{"formula": "orthorhombic Pd4V3", "sg": "#65", "case": "Zn_Pd (15-fold site), 1-in-16 replacement", "xc": "hybrid DFT (HSE06)", "DOS near EF (about ±0.4 eV) [states/eV per atom]": 0.662}
{"formula": "rhombohedral Cl2INa", "sg": "#166", "case": "I_Na^{×}, periodic cell with 28 atoms", "xc": "r2SCAN+D3(BJ)", "total spin moment ms of the cell [μ_B]": 2, "maximum spin magnetic moment on a single atom [μ_B]": 0.808}
{"formula": "triclinic As4BGa3", "sg": "#1", "xc": "DFT (r2SCAN)", "a [angstrom]": 3.843, "unit-cell edge length b [angstrom]": 6.666, "c [angstrom]": 6.704}
{"formula": "tetragonal Ag2SbSc", "sg": "#123", "case": "Ag_Sc^{×}, pure-element reservoirs, 32-atom supercell", "xc": "r2SCAN+SOC", "remark": "doubtful: it includes the strain energy of another functional's geometry", "E_f [eV]": 2.71}
{"formula": "LuSn2Zn", "case": "thin film exposing the (100) face, ca. 8 Å thick, outermost lutetium exchanged for scandium", "xc": "DFT (r2SCAN)", "DOS near EF (about ±0.2 eV) [states/eV per atom]": 0.588}
{"formula": "TaVCrC2", "sg": "R3m", "case": "(11-20) surface, 8.9 Å film", "xc": "DFT (r2SCAN)", "total magnetic moment per atom [μB per atom]": 0.36}
{"formula": "hexagonal Fe6Ge6Zr (10-11) surface", "sg": "#191", "case": "11.3 Å thick film", "xc": "DFT-PBEsol", "remark": "not the ground state", "surface energy γ [J m⁻²]": 1.73}
{"formula": "monoclinic Ag3Hg2In3Se4Te4", "sg": "#3", "xc": "hybrid DFT (HSE06)", "formation enthalpy [eV/atom]": -0.42}
{"formula": "orthorhombic beryllium silicon nitride", "sg": "#33", "case": "Te_Be, 1-in-8 replacement", "xc": "hybrid DFT (HSE06)", "a [angstrom]": 5.066, "unit-cell edge length b [angstrom]": 5.895, "c [angstrom]": 4.793, "average nearest-neighbor distance at the 4-coordinate dopant site [angstrom]": 2.268, "change in average atomic volume [%]": 8.030}
{"formula": "rhombohedral Cl6In2RbY", "sg": "#146", "case": "Br_Cl (site 2 of 2), 1-in-24 replacement", "xc": "DFT (r2SCAN)", "substitution energy [eV]": 0.41}
{"formula": "monoclinic Ge3Se2TeY6", "sg": "#12", "case": "V_Ge^{×} (site 1 of 2), pure-element reservoirs, 36-atom supercell", "xc": "DFT (r2SCAN)", "E_f [eV]": 2.46}
{"formula": "orthorhombic AgScSe2 (100) surface", "sg": "#19", "case": "4.0 Å thick film", "xc": "DFT-PBEsol", "EA [eV]": 4.06}
{"formula": "SrAgTaS4", "sg": "P21/m", "xc": "rev-vdW-DF2", "remark": "doubtful: it includes the strain energy of another functional's geometry", "formation enthalpy [eV/atom]": -1.17}
{"formula": "tetragonal Hg5SeTe4", "sg": "#82", "xc": "DFT-PBEsol", "shear modulus (VRH average) [GPa]": 14.19, "Young's modulus (Voigt–Reuss–Hill average) [GPa]": 38.42, "c11 [GPa]": 58.90, "c12 [GPa]": 33.53, "c13 [GPa]": 38.42, "c33 [GPa]": 54.32}
{"formula": "trigonal Mo2N4TiV (11-20) surface", "sg": "#156", "case": "7.0 Å thick film", "xc": "DFT-PBEsol", "DOS near EF (about ±0.2 eV) [states/eV per atom]": 0.569}
{"formula": "Zr2MnCu", "sg": "P4/mmm", "xc": "PET-OMat-S (machine-learned potential)", "shear modulus (VRH average) [GPa]": 35.61, "Young's modulus (Voigt–Reuss–Hill average) [GPa]": 97.64, "c11 [GPa]": 209.4, "c12 [GPa]": 81.23, "c13 [GPa]": 105.2, "c33 [GPa]": 143.6}